Calculations on BaAgZn₂(112̄0) surface (space group R3m) (thickness t = 4.5 Å) with HISS yield a work function of 2.8 eV.
Calculations on a (110)-oriented film of PdNi₄ (~9 Å thick ({100} of the parent cubic lattice), outermost Pd replaced by Pt) with GGA-PBEsol yield a work function of 5.3 eV.